Calculations on Cu substituting for Mg in MgIn8 [I4/mmm] (1 in 4) with HISS yield a N(E) within ~0.4 eV of E_F of 0.388 states/eV per atom.
Calculations on Ti8AlGa5 [C2/m] with vdW-DF2 yield a N(E) within ~0.4 eV of E_F of 0.595 states/eV per atom.
Calculations on V_Pd× (4-fold site) in Pd₅CuSe₈ [I4̄m2] (28-atom cell) with DFT (PBEsol) yield a N(E) within ~0.4 eV of E_F of 0.484 states/eV per atom.
With DFT (PBEsol), we obtain for C_P× in Nb₄AlC₂P [P6̄m2] (32-atom cell) a N(E) within ~0.4 eV of E_F of 0.378 states/eV per atom.